DFT results

1. pentatitanium trisilicide (Ti5Si3) in No. 193, substitutional In on the Si site, chemical potentials bounded by the elemental phases or spontaneous vacancy formation, competing compounds not considered: r2SCAN (remark: not checked against measurements) solution energy (Ti-rich, In from bulk In) 0.07 eV, solution energy (Si-rich, In from bulk In) 2.24 eV
2. palladium silicide (Pd2Si) in No. 189, substitutional In on the Pd site, lowest-energy inequivalent site: r2SCAN (remark: not checked against measurements) solution energy (against bulk In and bulk Pd) 1.21 eV
3. molybdenum mononitride (MoN) in No. 62, Os at an interstitial site: RPBE on r2SCAN geometries (remark: not checked against measurements; the perfect host can distort, which makes this less sure) solution energy (against bulk Os) 7.58 eV
4. niobium diboride (NbB2) in No. 191, Li at an interstitial site: RPBE on r2SCAN geometries (remark: not checked against measurements; it pushes an atom of B off its site) solution energy (against bulk Li) 6.12 eV
5. Ta2C in P-3m1, Sb on C's site: RPBE on r2SCAN geometries (remark: not checked against measurements) solution energy (against bulk Sb and diamond) 8.72 eV
6. ZrB2 in P6/mmm, Ti on Zr's site: PBEsol on r2SCAN geometries (remark: not checked against measurements; may not be converged with the cell's size) solution energy (against bulk Ti and bulk Zr) 0.30 eV
7. iridium monosilicide (IrSi) in No. 62, V_Ir–Ar complex, Ar in V_Ir (1 Ir, 5 Si nearby), displaced host Si, solution energy with vacancy formation, μ_Ar = Ar gas, μ_Ir = elemental Ir: r2SCAN (remark: not checked against measurements) solution energy (without zero-point energy) 7.74 eV, solution energy (with zero-point energy) 7.79 eV
8. titanium monosilicide (TiSi) in No. 62, V_Ti–Ar complex, Ar adjacent to 7 Si and 4 Ti, E_f(vacancy) included, reference states: Ar gas for the solute, pure Ti for the removed atom: PBEsol on rescaled r2SCAN geometries (remark: not checked against measurements) solution energy (without zero-point energy) 8.82 eV, solution energy (with zero-point energy from r2SCAN) 8.86 eV
9. trinickel silicide (Ni3Si) in No. 221, substitutional Ge on the Si site, chemical potentials bounded by the elemental phases or spontaneous vacancy formation, competing compounds not considered: r2SCAN (remark: not checked against measurements) solution energy (Ni-rich, Ge from bulk Ge) -0.94 eV, solution energy (Si-rich, Ge from bulk Ge) 0.80 eV
10. silver (Ag) in No. 225, substitutional Sb atom: PBEsol on r2SCAN geometries (remark: not checked against measurements) solution energy (against bulk Sb) -0.29 eV
11. vanadium nitride (VN) in No. 187, substitutional Ni on the vanadium site, chemical potentials bounded by the elemental phases or spontaneous vacancy formation, competing compounds not considered: RPBE on r2SCAN geometries (remark: not checked against measurements) solution energy (V-rich, Ni from bulk Ni) 3.73 eV, solution energy (N-rich, Ni from bulk Ni) 1.79 eV
12. divanadium nitride (V2N) in No. 162, substitutional Ca on the vanadium site: optB86b-vdW on r2SCAN geometries (remark: not checked against measurements) solution energy (against bulk Ca and bulk V) 2.91 eV